First-principles data

rev-vdW-DF2 on r2SCAN+rVV10 geometries predicts that one Kr atom in amorphous Si4O5N2 (at one cell's lowest site, centred 3.17 Å from the nearest atom of the undisturbed glass, closest contact Kr to O 3.21 Å) (remark: not checked against measurements; a learned potential made the glass) has a solution energy (from the free gas, negative if bound) of -0.24 eV. PBEsol on rescaled r2SCAN geometries gives a suspended 0.45 nm diameter [001]-oriented nanowire of titanium monoaluminide (TiAl) [P4/mmm, tetragonal] (indices of the four-atom cell, 4 atoms per repeat, as Al2Ti2, 300 K, current along the wire) (remark: not checked against measurements; very sensitive to the Fermi level) a ballistic conductance of 1.56 G₀, a ballistic conductance per cross-sectional area of 0.774 ×10¹⁵ S/m², a ratio to the bulk's ballistic conductance per area of 1.04, a ratio to the bulk's conductivity (at the same constant relaxation time) of 1.00 and a share of the ballistic conductance in the majority spin channel of 66 %. rev-vdW-DF2 with HSE06 band edges predicts that Si on Te's site in 2H-MoTe2 [P63/mmc] (with the pure elements as reservoirs) (remark: not checked against measurements) has a formation energy with Fermi level in mid gap of 1.52 eV and a most stable charge with Fermi level in mid gap of 0.00 e. ωB97M-V/SMD//B3LYP-D4 gives the intermediate formed during Si–O scission of Si(OH)3-OSiH3 (SiO2 model cluster) by OH⁻ in water (1 further explicit water, etchant at 1 mol/L, associative path; at this point: adduct) a Si-O Wiberg bond order (bond to the leaving group) of 0.53, an intrinsic atomic orbital charge on the central Si of 1.86 e and an intrinsic atomic orbital charge on the leaving O of -1.05 e. r2SCAN ΔSCF on r2SCAN+rVV10 geometries gives a C atom (in C6H17N2OZr; bonded to 3 H and N; one of 2 alike) of the adsorbed product of the step O-Zr(NEtMe)3* + H2O → O-Zr(NEtMe)2(OH)* + HNEtMe (earlier: Zr(NEtMe)4 binds at O-H and loses NEtMe as HNEtMe) on amorphous InGaZnO4 with 6.9 OH per nm² (coverage 0.86 per nm²) (remark: not checked against measurements; one small patch, and a learned potential made the glass; the surface is metastable, as it has a lower form; the product may have lower forms) a core-level C 1s binding-energy shift (relative to C bonded to 3 H and N in gaseous Zr(NEtMe)4) of -0.24 eV, an initial-state part of the C 1s shift (relative to C bonded to 3 H and N in gaseous Zr(NEtMe)4) of 0.60 eV and a final-state (screening) part of the C 1s shift (relative to C bonded to 3 H and N in gaseous Zr(NEtMe)4) of -0.84 eV. transition-state theory with Eckart tunneling on PBE0-D3(BJ)//ωB97X-D3(BJ) predicts that the gas-phase metathesis of TaF5 with SiH3N(CH3)2 to form Ta(N(CH3)2)F4 and SiH3F (remark: not checked against measurements; overstated, as the saddle lies below the reactants) has a log10 of the rate constant in cm³ molecule⁻¹ s⁻¹ (100 °C, high-pressure limit) of -13.8, a log10 of the rate constant in cm³ molecule⁻¹ s⁻¹ (200 °C, high-pressure limit) of -14.1, a log10 of the rate constant in cm³ molecule⁻¹ s⁻¹ (300 °C, high-pressure limit) of -14.3 and a log10 of the rate constant in cm³ molecule⁻¹ s⁻¹ (400 °C, high-pressure limit) of -14.5. rev-vdW-DF2 predicts that the formation of CN* and H* from CNH* on the Mo/N-terminated β-Mo2N(001) slab (remark: not checked against measurements; the program warned about an electronic state) has a reaction energy (each species adsorbed separately) of -0.26 eV. PBE0-D3(BJ)//ωB97X-D3(BJ) predicts that the gas-phase ion-pair formation e⁻ + CF2ICF2I → CF2ICF2⁺ + I⁻ + e⁻ (parent molecule: tetrafluoro-1,2-diiodoethane) (remark: not checked against measurements) has a thermochemical threshold energy at 0 K of 7.55 eV. r²SCAN predicts that an In atom (bonded to 5 O and 1 H; to 5 O without the defect; 2.06 Å from the defect) at interstitial H (charge -1; as H on metal; nearest metals In at 1.8 Å, In at 2.1 Å, Zn at 2.3 Å, In at 3.2 Å and In at 3.3 Å) in amorphous indium gallium zinc oxide with an atomic ratio of In:Ga:Zn = 5:1:3 (remark: such values missed their lab check, which had only other elements; a learned potential made the glass; usually not the lowest form at this charge; includes a lasting rearrangement of the glass) has a quadrupole coupling C_Q of ¹¹⁵In of -134 MHz and a field-gradient asymmetry η of 0.83. rev-vdW-DF2 gives BH* dissociation into B* and H* on F-covered Rh(111) (13.9 F atoms nm⁻²) (lateral cell area: 1.01 nm²) (remark: not checked against measurements; an adsorbed state may be short-lived; an adsorbed atom has sunk below the surface) a reaction energy (each species adsorbed separately) of 1.47 eV. r2SCAN+rVV10 gives Mo_6 on clean RuAl(110) (lowest-energy geometry found, no chemical reaction with the support) (remark: this method missed its lab check; the program warned about an electronic state; the slab's magnetism may be an artefact) a binding energy per atom against isolated adatoms (positive if bound) of 0.42 eV, an energy to detach one atom as an isolated adatom of 0.55 eV, an energy per atom relative to the bulk metal of 1.05 eV, a binding energy per atom against free atoms (positive if bound) of 4.94 eV, an energy to split into adsorbed clusters of 4 and 2 atoms of 1.10 eV and an energy to split into adsorbed clusters of 3 and 3 atoms of 1.17 eV. r²SCAN predicts that Ag at the (11-21)[1-100] symmetric tilt grain boundary in hcp Ru (one solute atom per 0.84 nm²) (remark: only its sign was checked against measurements; the host has moments that may be an artifact) has a Rice-Wang change in the work of separation per solute atom (negative if embrittling) (solute at its most stable site on either fracture surface) of -2.00 eV and a change in the work of separation per area (solute at its most stable site on either fracture surface) of -0.38 J/m². r2SCAN on HSE06 geometries predicts that V_O–V_O in monoclinic zirconium(IV) oxide [P2_1/c, monoclinic] (charge +1, spin 1/2, on the O site with 4 Zr at a mean 2.21 Å and the O site with 3 Zr at a mean 2.09 Å, about C1 symmetry, nucleus: O with 4 Zr at 2.14 to 2.30 Å, 6.09 Å from the atom with the most spin) has a quadrupole coupling eQVzz/h of ¹⁷O of -0.99 MHz and a net spin on the atom (in its Voronoi cell) of 0.011 electrons. rev-vdW-DF2 gives the band of the symmetric C-H stretch of CH3 bonded to Si (3 modes per cell) at the reacting site after the step O-H* + SiMe3(NMe2) → O-SiMe3* + HNMe2 on hydroxylated MgO(111), with 13.1 bridging OH per nm² (A_cell = 0.9 nm²) (remark: the product may have lower forms) a mean length of the stretching bonds of 1.104 Å. r2SCAN-D4//ωB97X-D3(BJ) gives the gas-phase dissociative ionization e⁻ + GaMe2 → GaMe⁺ + CH3 + 2 e⁻ (remark: not checked against measurements) a thermochemical threshold energy at 0 K of 9.15 eV. r²SCAN predicts that Si migration by the vacancy mechanism in TaN [P-6m2] (on Ta's site, paired with a vacancy of Ta) (remark: a structure wasn't relaxed in its final electronic state) has a Bader charge of Si (in the lowest state) of 2.43 e, a magnetic moment of Si (in the lowest state) of 0.01 μB, a relaxation volume (in the lowest state) of -4.8 Å³ and a shortest Si-N distance (in the lowest state) of 1.77 Å. HSE gives O-deficient site (V_O) with added H close to the a-HfO2/a-InGaZnO4 interface (1.0 Å from interface 1 on the amorphous InGaZnO4 side) (remark: one site in one model; a metastable level; the glass itself may hold the carrier; the passivant doesn't stay bonded at the defect; includes a wider rearrangement of the stack; its depth differs with its charge; this method missed its lab check) a transition level above valence band of amorphous InGaZnO4 (+2/+1) of 2.12 eV. rev-vdW-DF2 gives MoI2/Mo(110) (remark: this method missed its lab check; a bond is so stretched that an adsorbate may be little more than its pieces; some starts fell apart, so it may be short-lived) a formation energy (against Mo(s), HI(g) and H2(g)) of -4.01 eV. HSE06-D3(BJ)//r2SCAN+rVV10 gives the reaction H2(g) → H* + H* (dissociative adsorption; H goes to the Ga adatom and H to the Ga rest atom) at an adatom and the nearest rest atom (bare Ga and bare Ga) on clean GaN(0001) 2x2, Ga adatom model (lateral cell area of 1.05 nm²) (remark: not checked against measurements) an adsorption energy before reaction (negative if bound) of -0.24 eV and a reaction energy (from the separated reactants to the product) of -1.31 eV. detailed balance with unit sticking on r2SCAN+rVV10//rev-vdW-DF2 gives cyclo[CH2CH2CH2CH2CH2] adsorbed on Ir(111) (remark: the same calculation in rev-vdW-DF2 missed its lab check on binding energies) a log10 of the desorption rate constant in s⁻¹ (200 °C) of 7.6, a log10 of the desorption rate constant in s⁻¹ (300 °C) of 9.1 and a log10 of the desorption rate constant in s⁻¹ (400 °C) of 10.1. RPBE predicts that an isolated Ru adatom on one Ni layer pseudomorphic with Cu(111) (remark: the same calculation in r2SCAN+rVV10 missed its lab check on metal adatoms; the added element's arrangement is assumed) has an adsorption energy from the free atom (negative if bound) of -4.220 eV. ωB97X-D3(BJ) predicts that the transition state for the gas-phase protolysis reaction TaI5 + N2H4 → Ta(NH2NH)I4 + HI (step 1 of the 2-step singlet mechanism) has a Ta-I distance (bond that the reaction breaks) of 3.91 Å, a Ta-I Mayer bond order (bond that the reaction breaks) of 0.21, a H-N distance (bond that the reaction breaks) of 1.05 Å, a H-N Mayer bond order (bond that the reaction breaks) of 0.83, a Ta-N distance (bond that the reaction forms) of 2.20 Å and a Ta-N Mayer bond order (bond that the reaction forms) of 1.18. B3LYP-D4/C-PCM with no outer waters predicts that aqueous [La(C5H7O2)(H2O)7]²⁺ (tricapped trigonal prismatic, singlet, ligand bound by 2 carbonyl O; ligand, in any protonation state: acetylacetonate) has a O-H bond length of the most positive H of 0.970 Å, a zero-point energy of 722.2 kJ/mol and a coordination number of La of 9. transition-state theory on r2SCAN+rVV10 gives the reaction O-[C2H6ClSi]* + Ru(EtCp)2 → O-Ru(EtCp)* + [C2H6ClSi]EtCp (Ru(EtCp)2 = bis(ethylcyclopentadienyl)ruthenium) at a full inhibitor layer of dichlorodimethylsilane (bound by SiMe2Cl2 + H* → SiC2H6Cl* + HCl; 2.8 per nm²) on non-crystalline SiO2 with 4.1 surface OH groups per square nanometer (cell footprint 1.45 nm², gas pressure set to 10 Pa) (remark: not checked against measurements; from a constrained structure, not a true saddle; one patch of a glass that a learned potential made; the slab has a lower form; with estimated vibrations) a log10 of the prefactor of the reaction from the adsorbed state in s⁻¹ (250 °C) of 11.1 and a log10 of the rate constant of the reaction from the adsorbed state in s⁻¹ (250 °C) of -37.4. PBE0-D3(BJ)//ωB97X-D3(BJ) predicts that the gas-phase ion-pair formation e⁻ + ZnCpCl → ZnCl⁻ + Cp⁺ + e⁻ (remark: not checked against measurements) has a thermochemical threshold energy at 0 K of 9.00 eV. ωB97M-V//r2SCAN+rVV10 gives the etch step (*Si)2(*SiH)SiH + HBr(g) → (*Si)2SiHBr + *SiH2 (HBr breaking the Si-Si dimer bond) on (2×1)-reconstructed Si(100) carrying one H on every dimer atom (A = 1.18 nm² per surface cell) (remark: r2SCAN+rVV10 missed its lab check on barriers) an activation barrier (from the adsorbed state) of 1.34 eV, a transition-state energy (relative to the separated reactants) of 1.19 eV, a reverse barrier of 2.24 eV and an overall barrier (largest rise from any state to a later one) of 1.34 eV. r2SCAN+rVV10 predicts that HfCl4 on fluorinated rutile SnO2(110) (4.7 terminal F and 4.7 bridging F per nm²) (adsorbed without dissociation, 0.78/nm²) (remark: partly dissociated, with a bond stretched by over 18%; a bond of the surface opens) has a net Bader charge on the adsorbate of 0.21 e and a vacuum level shift on adsorption of 0.20 eV. r2SCAN on HSE06 geometries gives the Co_i defect in monoclinic hafnium(IV) oxide [P2_1/c, monoclinic] (charge +1, spin 1, about Ci symmetry, nucleus: Hf with 7 O at 2.03 to 2.27 Å, 4.7 Å from the atom with the most spin, mean of 2 alike) (remark: hardly checked against measurements for such a metal; the isotropic part lacks core polarization) an isotropic ¹⁷⁷Hf hyperfine coupling a of 1.56 MHz and an axial ¹⁷⁷Hf hyperfine coupling b (A∥ = a + 2b) of 0.20 MHz. rev-vdW-DF2//r2SCAN+rVV10 predicts that the reaction Ni(NH3)* + 2 Cl* → NiCl2(NH3)(g) at the added Ni atom (originally bonded to 4 Cl) on NiCl2(10-14) with one added NiCl2 unit (1.44 nm² cell) (remark: not checked against measurements) has a desorption energy of the etch product of 1.60 eV. transition-state theory on rev-vdW-DF2//r2SCAN+rVV10 predicts that the reaction EtSH → SH* + C2H5* (EtSH = ethanethiol) on clean TiN (100) facet (cell footprint 1.16 nm², gas pressure set to 10 Pa) (remark: this method missed its lab check on sticking probabilities; a lower path may exist; with estimated vibrations) has a log10 of the rate constant of the reaction from the adsorbed state in s⁻¹ (250 °C) of 3.7. harmonic transition-state theory on rev-vdW-DF2 predicts that scission of chemisorbed SiClCH3 into adsorbed CH3 and adsorbed SiCl on CsCl-type RuSi(110) with Ru/Si termination (remark: this method missed its lab check on barriers) has a log10 of the forward rate constant in s⁻¹ (200 °C) of 0.2, a log10 of the forward rate constant in s⁻¹ (300 °C) of 2.4, a log10 of the forward rate constant in s⁻¹ (400 °C) of 3.9 and a log10 of the backward rate constant in s⁻¹ (300 °C, per site at unit coverages) of 8.3. RPBE//rev-vdW-DF2 predicts that the surface step Al(CH3)3Br* + ScBr2* → Al(CH3)2Br* + Sc(CH3)Br2* on the Al/Sc-terminated (111) face of Al3Sc (remark: this method puts whole depositions too far uphill; an adsorbate has partly split) has a reaction energy (each species adsorbed separately) of -0.46 eV.